First-principles data

## orthorhombic calcium fluoride, point defect Er_Ca, 1 in 8
GGA-PBEsol results
lattice constant a: 5.924 Å
lattice constant b: 3.582 Å
lattice constant c: 6.978 Å
mean distance from the doped site to its 7 nearest neighbours: 2.377 Å
change in volume per atom: 1.230 %

## In4GaAs3Sb2 (R3m, No. 160)
r²SCAN results
lattice constant a: 4.391 Å
lattice constant c: 53.95 Å